Computed values

When monoclinic Ga5NPAs3 (010) (No. 8) (5.7 Å thin film) is calculated with HSE06, the calculated minimum vertical band gap is 1.471 eV.
When monoclinic WMoS3Te (No. 6) is calculated with LDA, the calculated minimum vertical band gap is 1.262 eV.
When the (11-20) surface of In2Ga2N3As (R3m) (8.9 Å film) is calculated with mBEEF, the calculated minimum vertical band gap is 0.273 eV.
When the (010) surface of Pb5CdS6 (C2/m) (12.3 Å film) is calculated with PBEsol, the calculated minimum vertical band gap is 1.218 eV.
When Tl2HgSnTe4 (I-42m) is calculated with mBEEF, the calculated minimum vertical band gap is 0.860 eV.
We ran HSEsol on orthorhombic Zn3SSeTe (100) (No. 44) (8.1 Å thin film) and found that its calculated minimum vertical band gap is 2.385 eV.
When a sheet of monoclinic YInI6 (No. 5) (1-layer slab) is calculated with HISS, the calculated minimum vertical band gap is 3.110 eV.
When trigonal ordered Al0.5Ga0.5N (11-20) (No. 156) (7.9 Å thin film) is calculated with rSCAN, the calculated minimum vertical band gap is 2.511 eV.
We ran HSE06 on a sheet of rhombohedral ordered GeSe0.5Te0.5 (No. 160) (1-layer slab) and found that its calculated minimum vertical band gap is 1.658 eV.
When monoclinic ordered Hf0.5Zr0.5S2 (No. 12) is calculated with rev-vdW-DF2, the calculated minimum vertical band gap is 0.936 eV.
We ran GW (G0W0@r2SCAN) on a sheet of 3R-WS2 (No. 160) (N = 3 layers) and found that its calculated minimum vertical band gap is 2.474 eV. Measurements on bulk WS2 (3R, R3m) find a smallest direct gap of 2.06 eV (77 K, A exciton transition energy, exciton binding not added).
When tetragonal KAgC2 (No. 123) is calculated with HSE06, the calculated minimum vertical band gap is 3.636 eV.
When the (010) surface of CdZn2Se3 (Cc) (6.1 Å film) is calculated with GW (G0W0@r2SCAN), the calculated minimum vertical band gap is 3.574 eV.
When TlGaSe2 (I4/mcm) is calculated with HSE06, the calculated minimum vertical band gap is 1.059 eV.
We ran PBEsol on monoclinic Cd6S5Te (No. 5) and found that its calculated minimum vertical band gap is 0.780 eV.
We ran LDA on rhombohedral PbSnSSe (11-20) (No. 160) (4.2 Å thin film) (remark: doubtful: the cells may differ in a second way, such as a distortion that only some of them made, so their differences needn't come from the stated change) and found that its calculated minimum vertical band gap is 1.287 eV.